DFT results

InGaAl3P5 (Imm2), (010) surface, 7.8 Å film
functional: PBEsol
ionization potential: 5.5 eV

Nb3Pd, (010) slab, about 9 Å thick ({110} on the underlying cubic axes)
functional: rev-vdW-DF2
density of states within about 0.2 eV of the Fermi level: 1.033 states/eV per atom

hexagonal RuCo2Ni (P-6m2, #187), (11-20)-oriented surface, 3.8 Å film
functional: PBEsol
magnetic moment: 1.1 μB/atom

Co2Ge, (100) film, about 7 Å thick
functional: HSE06
remark: doubtful: the run may have ended in a false, metastable or unconverged electronic or spin state
work function: 4.5 eV